Computed values

Q: What does r²SCAN give for a neutral Ni-site vacancy (V_Ni) in Y3Ni4B4C3 [I4/mmm] (nickel-rich environment)?
A: The unrelaxed defect formation energy is 2.35 eV and the variation of the total magnetic moment is 0.0 μB.

Q: What does r²SCAN give for a random solid solution of CoRhMnSn [Fm-3m]?
A: The mean atomic volume is 14.4 Å³ per atom.

Task: estimate the r2SCAN+rVV10 with HSE06 band edges result for Ta on Mo's site in alpha-MoO3 [Pnma] (remark: further charges may be stable).
Answer: ZPL energy for electron capture by the 0 charge state 1.87 eV, relaxation energy for electron capture in charge state 0 1.02 eV, mean phonon energy ħω for electron capture at q = 0 68 meV, lower bound on the Huang–Rhys factor S for electron capture in charge state 0 14.9, classical barrier for nonradiative electron capture in the 0 charge state 0.18 eV and peak emission energy Eem for electron capture at charge 0 (if radiative) 0.85 eV

Task: estimate the r²SCAN result for an Al-site vacancy complexed with Si at the Al position (V_Al–Si_Al) in alpha-alumina (remark: Si_Al–v_Al can rearrange into a lower defect; v_Al can rearrange into a lower defect).
Answer: complex binding energy for Si_Al[+] + V_Al[0] ⇌ (Si_Al–V_Al)[+] (isolated defects minus complex) 0.63 eV, complex binding energy for Si_Al[+] + V_Al[-] ⇌ (Si_Al–V_Al)[0] (isolated defects minus complex) 1.05 eV, complex binding energy for Si_Al[+] + V_Al[2-] ⇌ (Si_Al–V_Al)[-] (isolated defects minus complex) 1.35 eV and complex binding energy for Si_Al[+] + V_Al[3-] ⇌ (Si_Al–V_Al)[2-] (isolated defects minus complex) 1.64 eV

Task: estimate the r²SCAN result for the CaIr2P2 (10-10) surface [P3221] (top layer half a layer of P, then P and Ir, from the bulk band edges).
Answer: electron affinity 4.53 eV

Task: estimate the r²SCAN result for the Gd2Ni2In (1 1 0) surface [Cmmm] (top layer Gd, then Ni).
Answer: E_surf 1.40 J/m2

Q: What does r2SCAN with HSE06 band edges give for a F-site vacancy (V_F) in La(CO3)F (lanthanum fluorocarbonate) [P-62m] (Wyckoff site 1a, x = 0, y = 0, z = 0) (remark: The perfect crystal gains by a distortion that a defect or a carrier set off in another calculation, so it is probably unstable at 0 K, and these numbers are for the undistorted form; From another starting structure this defect rearranged the whole cell, so a lower form exists, its energies are upper limits, and its levels may be wrong)?
A: The unpaired-spin count for q = +1 is 0.00, the unpaired-spin count for q = 0 is 1 and the unpaired-spin count for q = -1 is 0.00.

Q: What does r2SCAN+rVV10 with HSE06 band edges give for a Te-site vacancy (V_Te) in Ta6O13(TeO3)2 [P63/m]?
A: The (2+/0) defect level above the top of the valence band is 1.64 eV, the (2+/0) defect level below the bottom of the conduction band is 2.70 eV, the (0/2-) defect level above the top of the valence band is 1.73 eV, the (0/2-) defect level below the bottom of the conduction band is 2.60 eV, the (2-/4-) defect level above the top of the valence band is 2.09 eV and the (2-/4-) defect level below the bottom of the conduction band is 2.25 eV.